crystal & space group & case & functional & remark & ⁶⁹Ga isotropic hyperfine coupling [MHz] & anisotropic part (A∥ − a_iso)/2 of the ⁶⁹Ga hyperfine interaction [MHz] \\
\hline
wurtzite GaN & P63mc & Fe on Ga's site next to a vacancy of N, charge +2, spin 2, about Cs symmetry, nucleus: Ga with 3 N at 1.87 to 1.88 Å, 3.66 Å from the atom with the most spin & r2SCAN on HSE06 geometries & the isotropic part lacks core polarization; in a test radical the isotropic part was over 25% off the all-electron value & 3.98 & -1.36 \\
InGaZnO4 & P2/m & vacancy of Zn, Ga and Zn ordered in rows, charge +1, spin 1/2, about C1 symmetry, nucleus: Ga with 5 O at 1.86 to 2.07 Å, 2.88 Å from the atom with the most spin & PBEsol on HSE06 geometries & the state is in doubt; the isotropic part lacks core polarization & -36.0 & 0.67 \\
monoclinic gallium sesquioxide & - & Ga-site Mn, charge 0, spin 2, on the Ga site with 6 O at a mean 2.00 Å, about C1 symmetry, nucleus: Ga with 4 O at 1.81 to 1.87 Å, 3.35 Å from the atom with the most spin & DD-PBE0 on HSE06 geometries & the isotropic part lacks core polarization & 6.80 & 0.56 \\
zinc-blende gallium monoarsenide & F-43m & C at an interstitial site, charge +1, spin 1/2, about C2v symmetry, nucleus: Ga with 4 As at 2.44 to 2.45 Å, 6.21 Å from the atom with the most spin, mean of 2 alike & r2SCAN on HSE06 geometries & the isotropic part lacks core polarization; in a test radical the isotropic part was over 25% off the all-electron value & 11.7 & 0.43 \\